{"formula": "YAg2SbS4", "sg": "#10", "xc": "DFT (r2SCAN)", "n-type DOS effective mass [mₑ]": 0.39, "effective conduction band density of states (300 K) [cm⁻³]": 6e+18, "splitting between the lowest and second-lowest conduction bands [eV]": 1.19, "hole effective mass m_h* [mₑ]": 0.25, "m*_DOS,h [mₑ]": 0.38, "valence-band effective DOS at 300 K [cm⁻³]": 5.9e+18}
{"formula": "Rb2CuCl3", "sg": "Pnma", "xc": "r2SCAN+rVV10", "n-type DOS effective mass [mₑ]": 0.43, "effective conduction band density of states (300 K) [cm⁻³]": 7.1e+18, "splitting between the lowest and second-lowest conduction bands [eV]": 0.66, "hole effective mass m_h* [mₑ]": 7.4, "m*_DOS,h [mₑ]": 13, "valence-band effective DOS at 300 K [cm⁻³]": 1.2e+21}